Calculations on the transition state of the gas-phase protolysis Pt(CH3)CpCl2 + HCl → PtCpCl3 + CH4 (singlet path) with ωB97X-D3(BJ) yield a distance between the H and C atoms of the bond being made of 1.13 Å and a Mayer bond order of the forming H-C bond of 0.80. Calculations on the product complex of the gas-phase protolysis MnCp2 + HCl → MnCpCl + CpH (sextet) with ωB97X-D3(BJ) yield a hydrogen–carbon distance for the bond that the reaction forms of 1.11 Å and a H–C Mayer BO (bond made in the reaction) of 0.91. Calculations on the transition state of the gas-phase protolysis Al(CH3)2Cl + (CH3)2NNH2 → Al(CH3N(CH3)NH)(CH3)Cl + CH4 (singlet path) with ωB97X-D3(BJ) yield a distance between the H and C atoms of the bond being made of 1.42 Å and a Mayer bond order of the forming H-C bond of 0.45. With ωB97X-D3(BJ), we obtain for the transition state of the gas-phase protolysis Cu(P(CH3)3)Cp + HI → Cu(P(CH3)3)I + CpH (reaction path with 2S+1 = 1) a distance between the H and C atoms of the bond being made of 1.87 Å and a Mayer bond order of the forming H-C bond of 0.14. Calculations on the product complex of the gas-phase protolysis Rh(CH2CHCHCH2)Cp + HBr → Rh(CH2CHCHCH2)Br + CpH (singlet) with ωB97X-D3(BJ) yield a hydrogen–carbon distance for the bond that the reaction forms of 1.10 Å and a H–C Mayer BO (bond made in the reaction) of 0.94. With ωB97X-D3(BJ), we obtain for the transition state of the gas-phase reaction Ru(C2H5)Cp(CO)2 + SiH3OH → Ru(OSiH3)Cp(CO)2 + C2H6 (singlet path, step 2 of 2; second reactant: a molecular model of a lone silanol, in its smallest model; surface modeled: silica) a hydrogen–carbon distance for the bond that the reaction forms of 1.10 Å and a H–C Mayer BO (bond made in the reaction) of 0.98. Calculations on the transition state of the gas-phase protolysis Pt(MeCp)(CH3)3 + PH3 → Pt(CH3)3(PH2) + MeCpH (singlet path; MeCpH: 1-methylcyclopentadiene) with ωB97X-D3(BJ) yield a distance between the H and C atoms of the bond being made of 1.34 Å and a Mayer bond order of the forming H-C bond of 0.49. Calculations on the transition state of the gas-phase protolysis Ru(CH2CHCH2)2(cod) + HI → Ru(CH2CHCH2)(cod)I + CH3CHCH2 (singlet path, step 1 of 2; cod: 1,5-cyclooctadiene) with ωB97X-D3(BJ) yield a hydrogen–carbon distance for the bond that the reaction forms of 1.48 Å and a H–C Mayer BO (bond made in the reaction) of 0.31.